Task: estimate the DFT (r2SCAN) result for an O atom (bonded to 1 In and 2 Ga; 2.54 Å from the defect) at interstitial H (charge -1; as H on metal; nearest metals Ga at 1.6 Å, Ga at 2.7 Å, Ga at 2.9 Å, Zn at 3.2 Å and Zn at 3.4 Å) in amorphous In-Ga-Zn oxide (In:Ga:Zn = 1:2:1) (remark: such values missed their lab check; a learned potential made the glass; usually not the lowest form at this charge).
Answer: ¹⁷O QCC (C_Q) 5.26 MHz and quadrupolar asymmetry 0.64

Q: What does DFT (r2SCAN) give for Ni at the Σ17 (530)/[001] STGB of body-centered cubic Mo (most stable interstitial site, one solute atom per 0.87 nm²) (remark: this method missed its lab check)?
A: The energy of the segregated solute minus that of the solute on a substitutional site in bulk Mo is -0.98 eV.

Q: What does hybrid DFT (HSE06) give for Al on Sn's site next to F on O's site in rutile SnO2 [P42/mnm] (charge +1, spin 1/2, about Cs symmetry, nucleus: Sn with 6 O at 2.03 to 2.24 Å, 2.24 Å from the atom with the most spin) (remark: the isotropic part lacks core polarization)?
A: The Fermi contact term of the ¹¹⁹Sn hyperfine interaction is 89.3 MHz and the anisotropic ¹¹⁹Sn hyperfine coupling constant b (A∥ = a + 2b) is 5.76 MHz.

Task: estimate the transition-state theory with Eckart tunneling on PBE0-D3(BJ)//ωB97X-D3(BJ) result for the oxidative addition reaction Ru(CH2CHCHCH2)(CO)2 + CH4 → RuH(CH2CHCHCH2)(CH3)(CO)2 in the gas phase (remark: the same calculation in ωB97M-V missed its lab check on rates; may be far slower at low pressure).
Answer: base-10 logarithm of the limiting high-pressure rate constant k∞ in cm³ molecule⁻¹ s⁻¹ at 100 °C -21.9, base-10 logarithm of the limiting high-pressure rate constant k∞ in cm³ molecule⁻¹ s⁻¹ at 200 °C -20.1, base-10 logarithm of the limiting high-pressure rate constant k∞ in cm³ molecule⁻¹ s⁻¹ at 300 °C -18.9 and base-10 logarithm of the limiting high-pressure rate constant k∞ in cm³ molecule⁻¹ s⁻¹ at 400 °C -18.0

Q: What does HSE06 on r2SCAN geometries give for an O atom (bonded to 2 In and 2 Zn at 1.92 to 2.24 Å) in amorphous In-Ga-Zn-O (In:Ga:Zn = 10:1:1) (defect-free, quenched sample 6) (remark: such values missed their lab check; a learned potential made the glass)?
A: The ¹⁷O QCC (C_Q) is 1.59 MHz.

Task: estimate the hybrid DFT (HSE06) result for the N-N pair (NO–NO) in ferroelectric orthorhombic HfO2 (charge +3, spin 1/2, on the O site with 3 Hf at a mean 2.10 Å and the O site with 4 Hf at a mean 2.18 Å, about C1 symmetry, nucleus: Hf with 5 O at 1.96 to 2.16 Å and 2 N at 2.24 to 2.40 Å, 2.4 Å from the atom with the most spin) (remark: the electron may be partly the host's own; the isotropic part lacks core polarization).
Answer: A_iso(¹⁷⁷Hf) -18.6 MHz and dipolar ¹⁷⁷Hf hyperfine coupling constant T (A∥ = a_iso + 2T) 7.05 MHz

Q: What does PBEsol ΔSCF on r2SCAN+rVV10 geometries give for a Si atom (in Cl2Si; bonded to 2 Cl, and to 3 Pt of the surface) of reacted Si2Cl6 (split into Cl3Si (on Pt), Cl2Si (on Pt) and Cl (on Pt)) on bare Pt(111) slab (coverage 0.94 per nm²) (remark: its lab check passed, but had no case like this; other products may be lower)?
A: The Si 2p3/2 core-level binding energy (CLBE, Fermi-level reference, aligned to one measured peak) is 100.75 eV.

Task: estimate the DFT (r2SCAN) result for a Si dangling bond (backed by three Si) near the interface of HfO2/SiO2 on Si(001) (0.6 Å into the Si from interface 4, the lower (001) face of Si against SiO2, total charge 0, reaction: Si• + HF → Si-F + H) (remark: one path at one site in one model; not checked against measurements).
Answer: reaction energy from isolated reactants to isolated products 0.51 eV

Task: estimate the r2SCAN+rVV10 on r2SCAN geometries result for (111) cleavage through a layer of substitutional Ge on Si sites in Si [Fd-3m] (3.9 Ge per nm² or 1 per 2 primitive cells of the plane, neutral cell, cut between atomic planes 2.36 Å apart) (remark: not checked against measurements).
Answer: rigid ΔW_sep per Ge atom (doped minus pure crystal) -0.15 eV, ideal cleavage strength (rigid separation, estimated at the opening where the r2SCAN stress peaks) 22.1 GPa and peak traction change Δσ_max/σ_max,0 relative to the pure crystal (estimated at the r²SCAN peak opening) -2.9 %

Task: estimate the DD-RSH-CAM result for Zr incorporated on the Al sublattice (ZrAl) in InAl3P4 [P-43m] (an ordered alloy) (remark: this method missed its lab check on levels).
Answer: zero-phonon transition energy for hole capture by the q = 0 defect 1.71 eV, lattice reorganization energy λ (h⁺ capture, initial q = 0) 0.14 eV, mean phonon energy ħω for hole capture at q = 0 43 meV, S (Huang–Rhys, lower bound) for h⁺ capture at q = 0 3.4, classical nonradiative hole-trapping barrier (defect charge 0 before capture) 4.26 eV and PL peak position for radiative hole capture by the 0 charge state 1.57 eV

Q: What does RPBE ΔSCF on r2SCAN+rVV10 geometries give for a C atom (in C4H10AlO; bonded to 3 H and Al) of the adsorbed product of the step AlMe2(OiPr) → AlMe(OiPr)* + Me* on bare Cu(111) (coverage 1.14 per nm²) (remark: its lab check passed, but had no case like this; the product may have lower forms; the hole is probably overscreened in this small cell)?
A: The C 1s core-level binding energy (CLBE, Fermi-level reference, aligned to one measured peak) is 283.73 eV.

Q: What does r2SCAN+rVV10//rev-vdW-DF2 give for N2O(ads) → NO(ads) + N(ads) on Me-amd-precovered (3.1 nm⁻²) Ru(0001) (1.59 nm² cell, Me-amd: N,N'-dimethylacetamidinate) (remark: not checked against measurements; the layer rearranges into a higher form than its reference, and a lower one may exist)?
A: The ΔrE for separately adsorbed species is -2.44 eV.